First-principles data

Within transition-state theory on r²SCAN+rVV10, the reaction HfCp(NMe2)3 → C11H22HfN3* + H* (by C-H scission; HfCp(NMe2)3 = (cyclopentadienyl)tris(dimethylamido)hafnium) at a full inhibitor layer of benzenethiol (bound by PhSH → C6H5* + S* + ½ H2; 2.0 per nm²) on bare W(110) (1.48 nm² cell, gas at 10 Pa) (remark: not checked against measurements; a product has no bond to the surface, and might desorb; assumes that the H is carried off; with estimated vibrations) is found to have a log10 of the net rate per site in s⁻¹, ignoring competing reactions (150 °C) of -1.2, a log10 of the net rate per site in s⁻¹, ignoring competing reactions (250 °C) of -2.3 and a log10 of the net rate per site in s⁻¹, ignoring competing reactions (350 °C) of -3.1.

Within DFT (PBEsol), the band of the Mo-Cl stretch of Cl bonded to Mo (mixed with the skeletal bend at Mo bonded to Cl, two O and Si; one mode per cell) at the reacting site after the step Si-H* + MoO2Cl2 → Si-MoO2Cl* + HCl on H-passivated Si0.5Ge0.5(100)-2×1 surface with one H atom per dimer atom (cell area 1.2 nm²) (remark: one random arrangement of the alloy; the product may have lower forms) is found to have a harmonic wavenumber of 428 cm-1.

CHC(CF3)O adsorbed on Cu(111) was studied in r²SCAN+rVV10//rev-vdW-DF2 (remark: the same calculation in rev-vdW-DF2 missed its lab check), where its formation energy (against CH4(g), H2O(g), HF(g) and H2(g)) equals 5.72 eV.

N_O in low-density a-InGaZnO4 (5.24 g/cm³) (site: O, original bond lengths: O–Ga 1.86 and 1.90 Å, O–Zn 2.03 and 2.27 Å) was studied in HSE06 (relaxed in HSE06) (remark: a learned potential made the glass; not checked against measurements, and a related check on crystals missed; the RPA puts such levels lower in energy; one site in one model; includes a lasting rearrangement of the glass), where its transition level below conduction band (+1/-1) equals 1.48 eV.

Within B2GP-PLYP-D3(BJ)//ωB97X-D3(BJ), the gas-phase dissociative electron attachment e⁻ + AlCp → Al⁻ + Cp (remark: not checked against measurements) is found to have a thermochemical threshold energy at 0 K of 3.71 eV.

a freestanding (0001)-oriented film of wurtzite AlN (P63mc, 4 cation layers thick) (bare, faces named by its polarization as cut) was studied in r²SCAN+rVV10 (remark: not checked against measurements; the film left that phase as it relaxed, and what it became depends on the search), where its mean bond length in cation layer 1 (counted from the polarization's positive face) equals 1.811 Å, its mean bond length in cation layer 2 (counted from the polarization's positive face) equals 1.815 Å, its mean bond length in cation layer 3 (counted from the polarization's positive face) equals 1.815 Å and its mean bond length in cation layer 4 (counted from the polarization's positive face) equals 1.811 Å.

Within HSE06-D3(BJ)//r²SCAN+rVV10, the etch step (*O)2SiF2 + H2(g) → (*O)SiHF2 + *OH (H2 breaking the Si-O back bond; once the site has reacted with 1 HF) on a-SiO2 (4.1 OH/nm²) (cleavage of the 1.61 Å bond of the Si initially coordinated by F at 1.57 and 1.58 Å and O at 1.60 and 1.61 Å, cell area 1.45 nm²) (remark: r2SCAN+rVV10 missed its lab check on barriers; one patch of a glass that a learned potential made; one site of one small amorphous model; the surface is metastable, as it has a lower form) is found to have an activation barrier (from the adsorbed state) of 2.35 eV, a transition-state energy (relative to the separated reactants) of 2.29 eV and a reverse barrier of 1.60 eV.

Sc2C in P-3m1 was studied in rev-vdW-DF2, where its highest phonon frequency, without LO-TO splitting equals 581 cm-1, its zero-point energy equals 0.055 eV/atom and its vibrational entropy at 298 K per mole of formula units equals 63.6 J/(mol K).

Vacancy-mediated magnesium diffusion in AlNi in Pm-3m (substitutional on the Ni site, paired with a Ni vacancy, chemical potentials limited by the elemental phases or spontaneous vacancy formation, competing compounds neglected) was studied in RPBE on r²SCAN geometries (remark: the same calculation in r2SCAN missed its lab check; an upper bound; diffusion in real samples may be far faster), where its activation energy of diffusion with equilibrium vacancies (Ni-rich) equals 3.40 eV and its activation energy of diffusion with equilibrium vacancies (Al-rich) equals 2.36 eV.

Within DFT (r2SCAN), the (0001) intrinsic stacking fault with ...ABABCBCB... stacking in Zr in P63/mmc (3% out-of-plane tensile strain, with work against the resulting constant stress counted in the energy) (remark: not checked against measurements) is found to have a fault energy of 159 mJ/m².

Within PBE0-D3(BJ) on r²SCAN+rVV10 geometries, one NO molecule in a-SiOCN (11 at.% H, Si40O40N18C10H14 supercell) (remark: not checked against measurements; the glass is a bond-switching model; the search can miss sites where the gas takes an electron or reacts; in some cells the top is approximate, as no saddle converged, or the gas only turns or shifts at the saddle) is found to have a barrier to permeation (highest point of the easiest path through the glass, relative to the free gas, median over 5 cells) of 0.53 eV and a barrier to diffusion (highest point of the easiest path through the glass, relative to the lowest site, median over 5 cells) of 0.86 eV.

the reaction CH2ICHO* → CH2ICH* + O* on Ru(0001) was studied in harmonic transition-state theory on r²SCAN+rVV10//rev-vdW-DF2 (remark: the same calculation in rev-vdW-DF2 missed its lab check on barriers; further bonds break past the saddle), where its log10 of the forward rate constant in s⁻¹ (200 °C) equals -3.4, its log10 of the forward rate constant in s⁻¹ (300 °C) equals -0.5, its log10 of the forward rate constant in s⁻¹ (400 °C) equals 1.6, its log10 of the backward rate constant in s⁻¹ (300 °C, per site at unit coverages) equals -10.6 and its log10 of the reaction probability per collision from the gas (300 °C) equals 0.0.

F on O's site next to interstitial H in monoclinic ZrO2 in P21/c (in its lowest form at each charge) was studied in hybrid DFT (HSE06) (remark: not checked against measurements), where its relaxation volume (charge 0) equals 1.5 Å³, its slope of the formation energy with tensile biaxial strain in the (001) plane (charge 0) equals -46 meV/% and its slope of the formation energy with tensile strain under uniaxial stress along [100] (charge 0) equals -25 meV/%.

Within HSE06 on r²SCAN+rVV10 geometries, HfO2 (polar orthorhombic Pca2₁) doped with La on 12.5% of the cation sublattice and charge-balanced by vacancies on 3.12% of O sites ((001) film, 0% biaxial strain, one Hf28La4O62 SQS) (remark: not checked against measurements) is found to have a computed band gap (counting any defect levels) of 5.46 eV.

Within transition-state theory on HSE06-D3(BJ)//r²SCAN+rVV10, the reaction [C4H9S]* + HfI4 → I* + [C4H9S]HfI3 at a full inhibitor layer of butanethiol (bound by BuSH + OH* → C4H9S* + H2O; 3.3 per nm²) on a-HfO2 (6.7 OH/nm²) (1.19 nm² supercell, gas pressure 10 Pa) (remark: not checked against measurements; from a constrained structure, not a true saddle; in the adsorbed product the ligand only bridges to the surface; one patch of a glass that a learned potential made; with estimated vibrations) is found to have a log10 of the net rate per site in s⁻¹, ignoring competing reactions (150 °C) of 1.5, a log10 of the net rate per site in s⁻¹, ignoring competing reactions (250 °C) of 3.9 and a log10 of the net rate per site in s⁻¹, ignoring competing reactions (350 °C) of 3.9.

Within ωB97M-V/SMD//B3LYP-D4 with 12 explicit outer waters and a learned potential's vibrations, the aqueous conversion of [Hf(C2H5NO2)(OH)4(H2O)] (octahedral, singlet, ligand bound by 1 carboxyl O, protonated at amine N) to [Hf(C2H4NO2)(OH)3(H2O)] (octahedral, singlet, ligand bound by 1 amine N and 1 carboxyl O) (balanced by liquid water; ligand, in any protonation state: glycinate) (remark: not checked against measurements; unsure by about 10 kJ/mol) is found to have a standard Gibbs energy change at 25 °C of 6.0 kJ/mol.

Within DFT (PBEsol), a 3-atom Bi cluster on bare cubic TaN(100), distorted (unreacted with the surface) (remark: the same calculation in r2SCAN+rVV10 missed its lab check; a soft, vacancy-free slab, unlike the real crystal) is found to have an energy of the heaped or upright form less the flat-lying form of 1.59 eV.

Within ωB97M-V/SMD//B3LYP-D4 with 12 explicit outer waters plus a DLPNO-CCSD(T) correction found without them, the aqueous protolysis reaction [Ga(C3H4N2)(H2O)5]³⁺ ⇄ [Ga(C3H4N2)(OH)(H2O)4]²⁺ + H⁺ (ligand, in any protonation state: imidazole) (remark: the same calculation in ωB97M-V/SMD missed its lab check; the method's mean absolute error on like measurements is 1.9 log units) is found to have a pKa at 25 °C of 1.7.

Within r²SCAN ΔSCF on r²SCAN+rVV10 geometries, a Si atom (in C6H16NSi; bonded to 2 H and N, and to Co and Si of the surface) of reacted SiH3(NiPr2) (split into C6H16NSi (on Co and Si) and H (on Co and Si)) on CoSi2(111) without adsorbates, its outer trilayer consisting of one Co plane between two Si planes (adsorption density 0.91 nm⁻²) (remark: its lab check passed, but had no case like this; other products may be lower) is found to have a core-level Si 2p3/2 binding energy (from the Fermi level, calibrated to one measured line) of 99.83 eV, a core-level Si 2p3/2 binding-energy shift (relative to the substrate's own line) of 0.44 eV, an initial-state part of the Si 2p3/2 shift (relative to the substrate's own line) of -0.27 eV and a final-state (screening) part of the Si 2p3/2 shift (relative to the substrate's own line) of 0.71 eV.

50 cat.% Zr-doped tetragonal HfO2 (P42/nmc), dopants filling adjacent cation planes in turn normal to the polar-phase b axis (Hf16Zr16O64 cell at its equilibrium lattice parameters) was studied in r²SCAN+rVV10 (remark: this method missed its lab check; functionals disagree widely), where its mean static permittivity (at fixed strain) equals 60.4, its lowest principal static permittivity (at fixed strain) equals 17.5, its middle principal static permittivity (at fixed strain) equals 80.1 and its highest principal static permittivity (at fixed strain) equals 83.6.

A monovacancy adjacent to substitutional arsenic in Si (minimum-energy configuration at every charge state) was studied in HSEsol, where its relaxation volume (charge 0) equals -16.9 Å³, its slope of the formation energy with tensile biaxial strain in the (001) plane (charge 0, minimum over orientations) equals 74 meV/%, its slope of the formation energy with tensile biaxial strain in the (001) plane (charge 0, maximum over orientations) equals 245 meV/%, its slope of the formation energy with tensile strain under uniaxial stress along [110] (charge 0, minimum over orientations) equals 4 meV/% and its slope of the formation energy with tensile strain under uniaxial stress along [110] (charge 0, maximum over orientations) equals 224 meV/%.

nonpolar orthorhombic Pbcn HfO2 co-doped with 6.25% La on the cation sublattice and 3.12% F on the anion sublattice (0 GPa, Hf30La2O62F2 quasirandom supercell, single configuration) was studied in DFT (LDA) (remark: not checked against measurements), where its shortest edge of the pseudocubic cell equals 4.953 Å, its middle edge of the pseudocubic cell equals 5.153 Å and its longest edge of the pseudocubic cell equals 5.599 Å.

gaseous GaMe(NHtBu) (name: (tert-butylamido)(methyl)gallium) was studied in ωB97M-V//ωB97X-D3(BJ), where its Ga 4s share of the extra electron's orbital in the relaxed anion equals 33 %, its Ga 4p share of the extra electron's orbital in the relaxed anion equals 32 %, its C 2p share of the extra electron's orbital in the relaxed anion equals 15 %, its H 1s share of the extra electron's orbital in the relaxed anion equals 5 %, its share of the extra electron's orbital in the relaxed anion that lies outside the free atoms' occupied shells equals 6 % and its root-mean-square radius of the extra electron's orbital in the relaxed anion equals 2.1 Å.

Within PBE0-D3(BJ)/SMD//B3LYP-D4 with 12 explicit outer waters, the aqueous protolysis reaction [Ga(C2H3N3)(H2O)5]³⁺ ⇄ [Ga(C2H3N3)(OH)(H2O)4]²⁺ + H⁺ (ligand, in any protonation state: 1,2,4-triazole) (remark: the same calculation in ωB97M-V/SMD missed its lab check; the method's mean absolute error on like measurements is 2.2 log units) is found to have a pKa at 25 °C of 3.8.

Within r²SCAN + T-matrix and Boltzmann transport, Ga on B's site in BN in F-43m (neutral, 1e20 defects/cm³) (remark: this method missed its lab check) is found to have a reduction of the lattice thermal conductivity at 300 K of 57 % and an added thermal resistivity at 300 K of 1.6 m K/kW.

gaseous CH2C was studied in ωB97M-V//ωB97X-D3(BJ) (remark: not checked against measurements), where its adiabatic electron affinity equals 0.42 eV.

Ni on Al's site in GaAl7N8 in Cm (an ordered alloy, on the 2a site with 4 N neighbours at a mean 1.90 Å, with the pure elements as reservoirs) was studied in hybrid DFT (HSE06) (remark: a hybrid suits this metal reservoir poorly; not checked against measurements), where its formation energy with Fermi level in mid gap equals 4.05 eV, its most stable charge with Fermi level in mid gap equals -1 e, its formation energy with Fermi level at valence band top (charge +1) equals 4.45 eV, its formation energy with Fermi level at valence band top (charge 0) equals 4.57 eV, its formation energy with Fermi level at valence band top (charge -1) equals 6.67 eV and its formation energy with Fermi level at valence band top (charge -2) equals 11.36 eV.

An antimony atom occupying a silicon lattice site in 4H-SiC (4H phase, 1×10²⁰ cm⁻³ defects on Si h sites, charge state +1, without free-carrier scattering, orientationally averaged) was studied in r²SCAN + T-matrix and Boltzmann transport (remark: this method missed its lab check on dopants that give free carriers; the defect's scattering is probably a little low), where its lattice thermal conductivity at 300 K (with only the defect's force-constant change) equals 363 W/(m K).

Within r²SCAN+rVV10, one Mg atom on a free-standing h-BN monolayer with a four-atom vacancy (one B atom plus its three nearest neighbors removed) (adatom binding site, substrate supercell of 68 atoms) is found to have a highest filled level relative to the vacuum (on the atom's side) of -4.41 eV and a lowest empty level relative to the vacuum (on the atom's side) of -2.56 eV.

the bimolecular gas-phase exchange MoO2I2 + SiH2Cl2 → MoH(O)2I + SiHCl2I was studied in transition-state theory with Eckart tunneling on ωB97M-V//ωB97X-D3(BJ) (remark: not checked against measurements), where its log10 of the rate constant in cm³ molecule⁻¹ s⁻¹ (100 °C, high-pressure limit) equals -30.6, its log10 of the rate constant in cm³ molecule⁻¹ s⁻¹ (200 °C, high-pressure limit) equals -27.4, its log10 of the rate constant in cm³ molecule⁻¹ s⁻¹ (300 °C, high-pressure limit) equals -25.3 and its log10 of the rate constant in cm³ molecule⁻¹ s⁻¹ (400 °C, high-pressure limit) equals -23.8.

Within r²SCAN + spin-orbit coupling + Boltzmann transport with a constant mean free path, AgInSe2 in R-3m (r2SCAN structure) (remark: not checked against measurements; it has a gap, or nearly one, in some functional, so may be no metal; the lattice has imaginary phonons at 295 K in one or more functionals) is found to have a transverse orbital magnetoresistance Δρ/ρ (averaged over three axes, with field times mean free path at 100 T nm) of 4.4 %, a transverse orbital magnetoresistance Δρ/ρ (averaged over three axes, with field times mean free path at 1000 T nm) of 230 %, a longitudinal orbital magnetoresistance Δρ/ρ (averaged over three axes, with field times mean free path at 100 T nm) of 2.1 % and a longitudinal orbital magnetoresistance Δρ/ρ (averaged over three axes, with field times mean free path at 1000 T nm) of 44 %.

Within r²SCAN + a Boltzmann size-effect model, Ru2NbAl in Fm-3m ((111) top surface, current along [10-1], single crystal with fully diffuse surfaces) (remark: not checked against measurements; its bulk resistivity comes from a calculation that missed its lab check; it has a gap in HSE06, so may be no metal) is found to have a square-wire resistivity at 295 K (5 nm wide) of 529 μΩ cm, a square-wire resistivity at 295 K (10 nm wide) of 292 μΩ cm and a square-wire resistivity at 295 K (20 nm wide) of 171 μΩ cm.